First-principles data

compound	case	functional	remark	final-state Si–Ge bond length (shorter of the two bonds formed) [Å]	d(Si–Ge) in the product (longer of the two new bonds) [Å]
otherwise clean Ge(001)-(2×1) surface	reaction Si2H5* → SiH2* + SiH3* (decomposition of an adsorbed fragment; the group's SiH3 moves to a surface Ge atom that is bonded to its site, and its Si atom bonds to a surface Ge atom that is bonded to its site) at neighbouring atoms of two dimers in one row (Ge-Si2H5 and Ge-H), lateral cell area of 2.56 nm²	r²SCAN+rVV10	a state with two lone dangling bonds may have a lower, spin-polarized form	2.41	2.41